RbSiH3 (P21/m) by SCAN+rVV10 → mean electron effective mass 0.73 electron masses
calcium aluminum carbide CaAl2C2 (#164) by PBEsol → mean electron effective mass 0.38 electron masses
F4O3SeY4 (#107) by r2SCAN → mean electron effective mass 0.48 electron masses
SeTe5W3 (#8) by r2SCAN+rVV10 (remark: doubtful) → mean electron effective mass 0.62 electron masses
B4P2AsSb (R3m) by optB88-vdW → mean electron effective mass 0.33 electron masses
BaPb3S2Se4Sr2 (#5) by EV93 → mean electron effective mass 0.31 electron masses
lanthanum aluminum gallium oxide LaAlGa2O6 (#148) by AM05 → mean electron effective mass 0.40 electron masses
HfSeH2 (I4mm) by TASK → mean electron effective mass 0.48 electron masses
Cl3GaI2Na4 (#8) by r2SCAN → mean electron effective mass 0.95 electron masses
CuLiP6Si4 (#8) by HSE06 → mean electron effective mass 0.33 electron masses
ordered Ag2AuTa0.5Nb0.5Se1.5S2.5 (#6) by mTASK (remark: doubtful) → mean electron effective mass 2.07 electron masses
CaPdO3 (C2/m) by PBEsol (remark: doubtful) → mean electron effective mass 2.19 electron masses
potassium sodium calcium hydride KNa2CaH5 (#71) by r2SCAN+D4 → mean electron effective mass 0.66 electron masses
lithium gallium fluoride Li2GaF5 (#123) by r2SCAN+SOC → mean electron effective mass 0.65 electron masses
lithium cadmium iodide Li2CdI4 (#12) by r2SCAN (remark: doubtful) → mean electron effective mass 0.37 electron masses
BrCoO6Sr (#149) by LDA+U → mean electron effective mass 1.04 electron masses
Cu2CdSiSe2Te2 (C2) by HSE06 → mean electron effective mass 0.13 electron masses
Br4Fr2ISb (#107) by r2SCAN (remark: doubtful) → mean electron effective mass 1.53 electron masses
Cd2PbSSe2 (#8) by PBEsol (remark: doubtful) → mean electron effective mass 0.41 electron masses
Rb5CuO2Te (P4/mmm) by LAK → mean electron effective mass 0.68 electron masses
GaNbO4 (gallium niobate) (#82) by BLYP → mean electron effective mass 1.81 electron masses
AsCaFZn (#129) by rev-vdW-DF2 → mean electron effective mass 0.23 electron masses
lithium zinc silicide Li2ZnSi (#216) by HLE16 → mean electron effective mass 0.40 electron masses
Fr2BaCl4 (I4/mmm) by HISS → mean electron effective mass 0.43 electron masses